Compound & System & Method & Remark & Transition-state energy relative to that on the clean surface, both referenced to the gas phase [eV] \\
\hline
dissociation of Ir(acac)3* into Ir(acac)2* and acac* on Ir(111) with 15.5 preadsorbed Zn atoms per nm² & 1.61 nm² cell, acac: acetylacetonate & RPBE//rev-vdW-DF2 & the clean surface was searched harder than the layer; it binds differently on the clean surface; the clean surface's value is doubtful & 0.96 \\